Simulation summary

r²SCAN gives V_N^0 (site 5 of 6) in Cr3HfTi2N6 (P3m1) (periodic cell with 48 atoms) an average outward displacement of the defect's nearest neighbors of 0.075 Å and a maximum atomic displacement in the host lattice of 0.077 Å.
HSE predicts that a (100) slab of MnAu3 (thickness: approx. 8 Å) has a vacuum work function of 4.62 eV.
HSE gives the (100) surface of Be3ZnO4 (I-42m) (10.0 Å film) an average nearest-neighbour interatomic distance of 1.623 Å, a geometric slab thickness excluding atomic radii of 9.760 Å and a min. internuclear distance of 1.462 Å.
GGA-PBEsol predicts that BAl4PSb4 (Cm) has a near-Fermi-level density of states (DOS, window half-width ≈ 0.4 eV) of 0.049 states/eV per atom.
GGA-PBEsol predicts that Lu substituting for Ba in BaSrCa2Cu (P2/m) (1 in 6) has a unit-cell edge length a of 5.761 Å, a b-axis length of 5.737 Å, a lattice parameter c of 5.909 Å, an average of the 12 shortest interatomic distances from the doping site of 3.946 Å and a relative change in volume per atom of -2.439 %.
GGA-PBEsol gives a MgIrAgIn(110) slab (F-43m) (9.1 Å slab) a near-Fermi-level density of states (DOS, window half-width ≈ 0.2 eV) of 0.385 states/eV per atom.
r²SCAN predicts that La_Ta in Ba2BiTaO6 (R-3) (1/4 substitution) has a unit-cell edge length a of 6.134 Å, a lattice parameter c of 14.89 Å, an average of the 6 shortest interatomic distances from the doping site of 2.303 Å and a relative change in volume per atom of 2.531 %.
r²SCAN predicts that Ta_Mo (site 2 of 2) in beta-MgMoO4 (1/4 substitution) has a total spin moment per cell of 1 Bohr magnetons and a largest local magnetic moment (spin contribution) of 0.373 Bohr magnetons.